Simulation summary

[DFT (r2SCAN)] TiAl2 (Cmmm), Fe substituting for Al (site 3 of 3), 1 in 24: lattice constant a = 3.906 angstrom, b-axis length = 12.06 angstrom, c-axis lattice parameter = 3.973 angstrom, average bond length at the dopant site (12 nearest neighbors) = 2.776 angstrom, lattice volume change on a per-atom basis = -0.636 %
[r²SCAN+D3(BJ)] Zr3SSe5 (P3m1), Sn substituting for Zr (site 1 of 3), 1 in 12: lattice constant a = 3.776 angstrom, c-axis lattice parameter = 18.32 angstrom, average bond length at the dopant site (6 nearest neighbors) = 2.662 angstrom, lattice volume change on a per-atom basis = 0.294 %
[DFT (r2SCAN)] trigonal ordered Sn0.4375Ge0.4375Si0.125 (P3m1, no. 156), Ga on the Ge site (site 3 of 7), on 1 of 21 sublattice sites: lattice constant a = 4.261 angstrom, c-axis lattice parameter = 28.08 angstrom, average bond length at the dopant site (4 nearest neighbors) = 2.603 angstrom, lattice volume change on a per-atom basis = -0.020 %
[DFT (r2SCAN)] V5S4 (I4/m), Pd substituting for V (7-fold site), 1 in 15: lattice constant a = 8.941 angstrom, c-axis lattice parameter = 3.222 angstrom, average bond length at the dopant site (7 nearest neighbors) = 2.557 angstrom, lattice volume change on a per-atom basis = 1.981 %
[hybrid DFT (HSE06)] In3Ga2P4Sb (Cm): lattice constant a = 21.46 angstrom, b-axis length = 4.141 angstrom, c-axis lattice parameter = 5.865 angstrom, ρ = 4.826 g/cc, average nearest-neighbor distance = 2.466 angstrom, lattice parameter β (conventional cell) = 105.7 deg
[DFT (r2SCAN)] hexagonal SrNi2Al9 (P6/mmm, no. 191), Cu on the Ni site, on 1 of 12 sublattice sites: lattice constant a = 7.879 angstrom, c-axis lattice parameter = 3.918 angstrom, average bond length at the dopant site (9 nearest neighbors) = 2.498 angstrom, lattice volume change on a per-atom basis = 0.303 %
[DFT (r2SCAN)] tetragonal CuAlTe2 (I-42d, no. 122), Pt on the Al site, on 1 of 10 sublattice sites: lattice constant a = 6.058 angstrom, c-axis lattice parameter = 11.87 angstrom, average bond length at the dopant site (4 nearest neighbors) = 2.609 angstrom, lattice volume change on a per-atom basis = -0.620 %
[DFT (r2SCAN)] α-Sn (Fd-3m), Ni substituting for Sn, 1 in 32: lattice constant a = 6.511 angstrom, average bond length at the dopant site (4 nearest neighbors) = 2.468 angstrom, lattice volume change on a per-atom basis = -2.549 %